| compound | symmetry | case | method | result |
|---|---|---|---|---|
| Mg<sub>4</sub>HgS<sub>5</sub> | R3m, no. 160 | - | r2SCAN+rVV10 | theoretical density 3.29 g/cm3; E<sub>hull</sub> (compound itself excluded from the hull) 61 meV per atom; cohesive energy per atom 3.69 eV atom⁻¹ |
| CaNi<sub>3</sub>Zn<sub>2</sub> | Cmmm, no. 65 | - | DFT (r2SCAN) | enthalpy of formation -0.25 eV atom⁻¹ |
| In<sub>2</sub>Te<sub>2</sub>Se | Cc, no. 9 | - | r2SCAN+rVV10 | compression modulus 24 GPa |
| LaAgO<sub>2</sub> | R-3m, no. 166 | - | hybrid DFT (HSE06) | theoretical smallest valence-to-conduction band separation at the same k-point 4.28 eV |
| TaW<sub>7</sub> | R-3m, no. 166 | slab: large | RPBE | adsorption energy of CO calculated with the RPBE functional -1.678 eV |
| Ca<sub>2</sub>Al<sub>7</sub> (01-15) surface | R-3m, no. 166 | - | DFT (LDA) | surface energy per unit area 1.02 J/m² |
| Ca<sub>6</sub>Sn<sub>2</sub>O | Fm-3m, no. 225 | - | r2SCAN+rVV10 | compression modulus 45 GPa |
| CaLa<sub>2</sub>Se<sub>4</sub> | I-42d, no. 122 | - | evGW0 | theoretical band gap E<sub>g</sub> 3.48 eV |
| TlGe<sub>3</sub>SbTe<sub>5</sub> | Cm, no. 8 | - | the study of doping limits (r2SCAN, against HSE06's band edges) | p-type pinning level E<sub>pin</sub> − E<sub>VBM</sub> -0.15 eV; n-type doping limit below the conduction band minimum 0.77 eV; lesser of the p-type doping limit above E<sub>V</sub> and the n-type doping limit below E<sub>C</sub> -0.15 eV |
| GdCu<sub>4</sub>Au (211) surface | F-43m, no. 216 | - | DFT (r2SCAN) | surface energy per unit area 1.54 J/m² |
| Ba2Bi2O5 | P21/c | - | r2SCAN+rVV10, without spin-orbit coupling, averaged at 300 K, over all directions | direction-averaged hole mass 1.62 m_0 |
| La<sub>2</sub>Zn<sub>3</sub>Ga<sub>5</sub> | P-4m2, no. 115 | - | DFT (r2SCAN) | shear modulus of elasticity 47 GPa; elastic modulus 118 GPa |
| CaRh<sub>6</sub>Si<sub>3</sub>As (10-11) surface | P-6m2, no. 187 | - | RPA, on RPBE's structures | adsorption energy of CO in the random phase approximation -1.78 eV |
| DyTl | Pm-3m, no. 221 | compare: structure | RPBE against the same structure relaxed again | RPBE energy relative to the lower-energy structure reported for its trial -16 meV per atom |
| MnIn<sub>15</sub>Se<sub>16</sub>S<sub>8</sub> | P1, no. 1 | - | r2SCAN+rVV10 | compression modulus 17 GPa |
| Hf<sub>2</sub>Ir (111) surface | Fd-3m, no. 227 | - | DFT (r2SCAN) | surface energy per unit area 1.97 J/m² |